DFT (r2SCAN) run on SrTiF6 (strontium hexafluorotitanate) (space group Fm-3m, #225) (remark: doubtful) finished: electron effective mass = 5.63 m_e
hybrid DFT (HSE06) run on magnesium cadmium selenide (Mg3Cd4Se7) (space group R3m, #160), constrained to the Mg3Zn4Se7 lattice finished: electron effective mass = 0.18 m_e
optB88-vdW run on orthorhombic cadmium diphosphide, -1% (100) biaxial strain finished: electron effective mass = 0.51 m_e
DFT (r2SCAN) run on francium cesium gold selenide (FrCsAu6Se4) (space group C2/m, #12), +1.6% (010) biaxial strain (remark: doubtful: it relaxed to a cell whose proportions differ from the given one's by over 8%) finished: electron effective mass = 0.35 m_e
TASK run on BSe (boron monoselenide) (space group R-3m, #166), at p = 2 GPa finished: electron effective mass = 0.35 m_e
DFT (PBEsol) run on CrGaB2O6 (space group R-3, #148), under uniaxial strain of +2.25% in the [0001] direction (remark: doubtful) finished: electron effective mass = 2.75 m_e
optPBE-vdW run on BaHfSb2O8 (space group P-3m1, #164) finished: electron effective mass = 0.43 m_e
hybrid DFT (HSE06) run on LiGa3As2Se2 (space group P-4m2, #115) finished: electron effective mass = 0.12 m_e
HLE17 run on Ag3SO4F (space group P-43m, #215), -2.4% (001) biaxial strain finished: electron effective mass = 0.51 m_e
DFT (PBEsol) run on cesium zinc phosphide (CsZnP) (space group P-6m2, #187) finished: electron effective mass = 0.17 m_e
WC run on zinc-blende magnesium telluride finished: electron effective mass = 0.16 m_e
DFT (r2SCAN) run on magnesium gold indium sulfide (Mg2AuInS4) (space group I-42m, #121) finished: electron effective mass = 0.20 m_e
DFT (r2SCAN) run on Ga2Al2BAs5 (space group R3m, #160) finished: electron effective mass = 0.09 m_e
GLLB-SC run on ordered Al0.5Ga0.5Te (space group Cm, #8), +3% (001) biaxial strain (remark: doubtful) finished: electron effective mass = 0.14 m_e
HSE06+D3(BJ) run on C4H8N10O8 (space group P-1) (remark: doubtful) finished: electron effective mass = 4.06 m_e
DFT-LDA run on C26H8F4N4S2 (space group P21/c, #14) (remark: doubtful: the gap is so narrow that the bands may be inverted) finished: electron effective mass = 2.35 m_e
DFT (r2SCAN) run on PbZrSi2O7 (space group C2, #5) finished: electron effective mass = 1.10 m_e
mBJ run on magnesium zinc oxide (Mg2ZnO3) (space group I4/mmm, #139), (100) in-plane biaxial strain of +1%, no out-of-plane cell relaxation finished: electron effective mass = 0.38 m_e
r²SCAN+rVV10+SOC run on silver zirconium fluoride (Ag7Zr6F31) (space group R-3, #148), under uniaxial strain of -0.5% in the [11-20] direction finished: electron effective mass = 0.72 m_e
GLLB-SC run on Mg4WTe3O16 (space group C2) finished: electron effective mass = 0.66 m_e
DFT (r2SCAN) run on AgAlGeO4 (space group I-4, #82), -1.2% (001) biaxial strain finished: electron effective mass = 0.57 m_e
PBEsol+U run on Rb2SbSeCl5 (space group I4mm) (remark: doubtful: the gap is so narrow that the bands may be inverted) finished: electron effective mass = 0.41 m_e
TPSS run on GaSBr (space group Amm2) finished: electron effective mass = 0.32 m_e
rVV10 run on C7H5P (space group Pc), -0.5% uniaxial strain along [010] finished: electron effective mass = 2.19 m_e
hybrid DFT (HSE06) run on SrSnTi2O6 (space group R3), on the lattice of SrSnHf2O6 finished: electron effective mass = 3.53 m_e
DFT (r2SCAN) run on BaYLiSSe2 (space group Cmcm, #63) finished: electron effective mass = 0.46 m_e
r²SCAN+D3(BJ) run on C12H12N2Te2 (space group P-1, #2), at p = 1 GPa finished: electron effective mass = 1.04 m_e
DFT (PBEsol) run on Ag2CdBr2I2 (space group P1, #1) finished: electron effective mass = 0.23 m_e
hybrid DFT (HSE06) run on YBiO2Se (space group Cmcm, #63), (100) in-plane biaxial strain of +2.4%, no out-of-plane cell relaxation finished: electron effective mass = 0.59 m_e
vdW-DF-C09 run on 15R-ZnS (space group R3m), +1.5% uniaxial strain along [0001], other dimensions held finished: electron effective mass = 0.16 m_e [lab value: unstrained ZnS (phase not stated): electron mass = 0.28 m_e (at Γ)]
DFT (PBEsol) run on Sc6WO12 (space group R-3) (remark: doubtful) finished: electron effective mass = 4.04 m_e
DFT (r2SCAN) run on ordered SrS0.8Se0.2 (space group C2/m, #12) (remark: doubtful) finished: electron effective mass = 0.41 m_e